Simulation summary

Calculations on PtAl2 (Fm-3m) (fluorite-type structure, in tension along [100], other stresses relaxed) with DFT-r2SCAN (remark: past the first instability in r2SCAN) yield a tensile Cauchy stress σ at a strain of 55% of 39.0 GPa, a tensile Cauchy stress σ at a strain of 57.5% of 38.8 GPa, a tensile Cauchy stress σ at a strain of 60% of 38.4 GPa and a tensile Cauchy stress σ at a strain of 62.5% of 37.7 GPa.

With DFT-PBEsol, we obtain for NiAl (Pm-3m) (in tension along [211], other stresses relaxed) a tensile Cauchy stress σ at a strain of 1% of 2.01 GPa, a tensile Cauchy stress σ at a strain of 2.5% of 4.58 GPa, a tensile Cauchy stress σ at a strain of 5% of 7.93 GPa, a tensile Cauchy stress σ at a strain of 7.5% of 10.4 GPa, a tensile Cauchy stress σ at a strain of 10% of 12.3 GPa and a tensile Cauchy stress σ at a strain of 12.5% of 13.7 GPa.